Simulation summary

crystal  space group  functional  remark  E_f [eV atom⁻¹]  expt.
Hg₂ZnSe₂Te  I4̄m2, tetragonal  DFT-PBEsol  -  -0.3  -
Zr4Ta4HgAu3  I4mm  DFT (LDA)  doubtful: it includes the strain energy of another functional's geometry  -0.3  -
YGaH6  R-3m  RPA@r²SCAN  -  0.0  -
Al4Se3SCl4  P1  rVV10  -  -1.3  -
TaTiGe  P-62m  DFT-PBEsol  -  -0.5  -
Ga₅N₃P₂  R3̄m, rhombohedral  DFT (LDA)  doubtful: it includes the strain energy of another functional's geometry  -0.2  -
ordered Cs₀.₅Rb₀.₅O  Imm2, orthorhombic  MS-PBEl  -  -1.0  -
SrPdF₆  Fm3̄m, cubic  DFT-PBEsol  -  -2.3  -
LiNa₂CuO₂  I4/mmm, tetragonal  AM05  -  -1.2  -
alpha-WB  I41/amd  DFT-HSE06  doubtful: it includes the strain energy of another functional's geometry  -0.4  formation enthalpy = -17 kcal/mol, or -0.369 eV/atom (298 K)
Cs₂SnH₆  P3̄m1, trigonal  r²SCAN+SOC  -  -0.1  -
aluminum arsenate  P2₁, monoclinic  DFT-HSE06  -  -2.1  AlAsO4 (P3121): formation enthalpy = -1431.1 kJ/mol, or -2.4721 eV/atom (298.15 K)
AgScGeO₄  I4̄, tetragonal  DFT-PBEsol  -  -1.9  -
bismuth tantalate  I4₁/amd, tetragonal  DFT-HSE06  -  -2.1  -
CaZn₃V₂O₈  R3̄m, rhombohedral  SOGGA  -  -2.0  -
Ga2B2P3Sb  R3m  DFT-PBEsol  -  -0.1  -
SnHfO3  Pm-3m  MS0  -  -2.5  -
La₃SbBi₂  P3̄m1, trigonal  r²SCAN+SOC  -  -1.4  -
Ca₃Cd₂  P3̄m1, trigonal  DFT-r2SCAN  -  -0.3  -
Pb₃Zn₃Te₅Se  Cm, monoclinic  DFT (LDA)  doubtful: it includes the strain energy of another functional's geometry  -0.2  -
B1 indium monoselenide  -  DFT-r2SCAN  -  -0.5  InSe (phase not stated): formation enthalpy = -118 kJ/mol (powder, 298.15 K, uncertainty 13 kJ/mol, auxiliary data not documented, oxygen combustion calorimetry)
In4Al2N5Sb  P3m1  DFT-r2SCAN  -  -0.2  -
HfSc₃Ga₄Sb₄  I4mm, tetragonal  PET-MAD-S 1.6 (machine-learned potential)  -  -0.5  -
In₄P₃Te  Pm3̄m, cubic  SCAN  -  0.0  -
W₂Ti₂Ge₃Si₅  P4mm, tetragonal  DFT-PBEsol  -  -0.4  -
orthorhombic MgGeN2  Pna21  PET-OMAD-S+D3(BJ) (machine-learned potential)  -  -0.8  -
TiW₂  Fd3̄m, cubic  DFT-r2SCAN  -  0.0  -
LiAgGa₂S₄  I4̄2m, tetragonal  DFT-r2SCAN  -  -0.9  -
LaCoBN  P4/nmm, tetragonal  DFT-PBEsol  -  -1.0  -
K₃Cu₃P₂  R3̄m, rhombohedral  DFT-PBEsol  -  -0.3  -
VFeO₃  R3c, rhombohedral  DFT-HSE06  -  -2.2  -
Hf₃Pt₂  P3̄m1, trigonal  PET-MAD-S 1.6 (machine-learned potential)  -  -0.8  -